DFT results

optB86b-vdW on r²SCAN geometries predicts that Ru diffusion by exchange with a vacancy in MoC [P6̄m2, #187] (C sublattice, paired with V_C, rich limits at the elemental references or the onset of spontaneous vacancy formation, other compounds not considered) (remark: the same calculation in r2SCAN missed its lab check; may not be converged with the cell's size; an upper bound; diffusion in real samples may be far faster) has an activation energy of diffusion with equilibrium vacancies, Mo-rich of 3.27 eV and an activation energy of diffusion with equilibrium vacancies, C-rich of 3.72 eV.

PBEsol on r²SCAN geometries predicts that Cu migration by the vacancy mechanism in Rh [Fm-3m] (on Rh's site, paired with a vacancy of Rh) (remark: the same calculation in r2SCAN missed its lab check on differences between solutes) has an Ea for diffusion, equilibrium cv of 3.95 eV and an activation energy for diffusion with a frozen-in vacancy concentration of 1.79 eV.

RPBE on r²SCAN geometries predicts that W diffusion by exchange with a vacancy in NiAl [Pm3̄m, #221] (Al sublattice, paired with V_Al, rich limits at the elemental references or the onset of spontaneous vacancy formation, other compounds not considered) (remark: the same calculation in r2SCAN missed its lab check; diffusion in real samples may be far faster) has an activation energy of diffusion with equilibrium vacancies, Ni-rich of 2.94 eV and an activation energy of diffusion with equilibrium vacancies, Al-rich of 3.98 eV.

optB86b-vdW on r²SCAN geometries gives Co diffusion by exchange with a vacancy in Ti₂AlN [P6₃/mmc, #194] (substituting for Al, as a complex with a vacant Al site) (remark: the same calculation in r2SCAN missed its lab check; diffusion in real samples may be far faster) an Ea for diffusion, equilibrium cv, vs. bulk Al of 3.95 eV.